formula	system	theory	remark	combined formation (lowest) and long-range migration energy, E_f + E_b, in the +1 charge state [eV]
interstitial H in amorphous In-Ga oxide (In:Ga = 1:1)	180-atom sample no. 5, Fermi level at the conduction band minimum, against ½H2	DFT-HSE06	a learned potential made the glass; the activation energy is too high, to judge by measurements	0.23
amorphous indium gallium oxide (In:Ga = 1:2 in atomic ratio) with interstitial hydrogen	realization no. 8 of the 180-atom cell, electron chemical potential at the CBM, atomic reference ½H2	DFT-r2SCAN	a learned potential made the glass; the activation energy is too high, to judge by measurements	0.37
interstitial H in amorphous In-Ti oxide (In:Ti = 5:1)	155-atom sample no. 6, Fermi level at the conduction band minimum, against ½H2	HSE06 (relaxed in HSE06)	a learned potential made the glass; the activation energy is too high, to judge by measurements on In-Ga-Zn oxides	0.25